Calculated properties

With GGA-PBEsol, we obtain for In3NAsSb (P3m1) (remark: doubtful) a ħω_p,c of 1.306 eV and a c-axis resistivity scaling figure of merit (ρ_0λ) of 130.6 10⁻¹⁶ Ω m².

With GGA-PBEsol, we obtain for La2Zn3 (P-3m1) (same cell size and shape as Sr2Zn3) (remark: doubtful) a ħω_p,c of 1.832 eV.